With DFT-LDA, we obtain for In3Zn in Pm-3m, #221 (remark: doubtful) a near-Fermi-level density of states (DOS, window half-width ≈ 0.2 eV) of 0.386 states/eV per atom and an average Fermi velocity of 15.14 10⁵ m/s.